CCSD(T)//ωB97X-D3(BJ) predicts that the gas-phase ion-pair formation e⁻ + PhNHMe → C7H8N⁺ (SMILES C[N]c1ccccc1) + H⁻ + e⁻ (parent molecule: N-methylaniline) (remark: not checked against measurements) has a thermodynamic threshold energy at 0 K of 10.69 eV.
r2SCAN-D4//ωB97X-D3(BJ) gives the gas-phase dissociative electron attachment e⁻ + HfCl3(OtBu) → HfCl3⁻ + OtBu (remark: not checked against measurements) a thermodynamic threshold energy at 0 K of 4.26 eV.
r2SCAN-D4//ωB97X-D3(BJ) predicts that the gas-phase dissociative ionization e⁻ + AlCl2(OH2) → AlCl2⁺ + H2O + 2 e⁻ (remark: not checked against measurements) has a thermodynamic threshold energy at 0 K of 8.81 eV.
PBE0-D3(BJ)//ωB97X-D3(BJ) predicts that the gas-phase dissociative electron attachment e⁻ + SiO → Si⁻ + O (remark: not checked against measurements) has a thermodynamic threshold energy at 0 K of 6.38 eV.
r2SCAN-D4//ωB97X-D3(BJ) predicts that Br-atom loss on electron ionization of gaseous SiH2Br2 (products: SiH2Br⁺ + Br + 2 e⁻) (remark: not checked against measurements) has a thermodynamic threshold energy at 0 K of 11.80 eV.
ωB97M-V//ωB97X-D3(BJ) predicts that the gas-phase dissociative electron attachment e⁻ + SnCl2(NCMe) → SnCl2⁻ + MeCN (NCMe: acetonitrile) (remark: not checked against measurements) has a thermodynamic threshold energy at 0 K of -0.97 eV.
r2SCAN-D4//ωB97X-D3(BJ) predicts that the gas-phase dissociative ionization e⁻ + HfF4(py) → HfF3(py)⁺ + F + 2 e⁻ (py: pyridine) (remark: not checked against measurements) has a thermodynamic threshold energy at 0 K of 12.19 eV.
PBE0-D3(BJ)//ωB97X-D3(BJ) predicts that Cl-atom loss on electron ionization of gaseous AlCl(NH2)2 (products: Al(NH2)2⁺ + Cl + 2 e⁻) (remark: not checked against measurements) has a thermodynamic threshold energy at 0 K of 11.83 eV.
r2SCAN-D4//ωB97X-D3(BJ) gives the gas-phase dissociative electron attachment e⁻ + GeMe2Br2 → GeMeBr2⁻ + CH3 (remark: not checked against measurements) a thermodynamic threshold energy at 0 K of 0.15 eV.
CCSD(T)//ωB97X-D3(BJ) gives the gas-phase dissociative ionization e⁻ + ZnEt(vinyl) → ZnEt⁺ + C2H3 + 2 e⁻ (remark: not checked against measurements) a thermodynamic threshold energy at 0 K of 10.48 eV.
PBE0-D3(BJ)//ωB97X-D3(BJ) predicts that the gas-phase ion-pair formation e⁻ + GaCl2(Me-amd) → GaCl(Me-amd)⁺ + Cl⁻ + e⁻ (Me-amd: N,N'-dimethylacetamidinato) (remark: not checked against measurements) has a thermodynamic threshold energy at 0 K of 6.99 eV.
r2SCAN-D4//ωB97X-D3(BJ) predicts that the gas-phase dissociative ionization e⁻ + Si(NH2) → Si + NH2⁺ + 2 e⁻ (remark: not checked against measurements) has a thermodynamic threshold energy at 0 K of 15.38 eV.